DFT results

1. HfNbCAs (space group P3̄m1, trigonal): r2SCAN meta-GGA unscreened free-electron (Drude) plasma energy 3.18 eV, lowest plasmon excitation energy 20.98 eV, percentage of solar radiation absorbed by an opaque slab 45 %, VLT (10 nm film) 27 %, spectral width of the hyperbolic regime 0.00 eV, avg. Im ε_inter for λ from 800 to 2500 nm 41
2. Sr₂Cu₃AuSn₄ (space group P4̄m2, tetragonal): r2SCAN meta-GGA reflectance at a wavelength of 450 nm 44 %, reflectance at a wavelength of 550 nm 45 %, reflectance at a wavelength of 633 nm 60 %, reflectance at a wavelength of 650 nm 63 %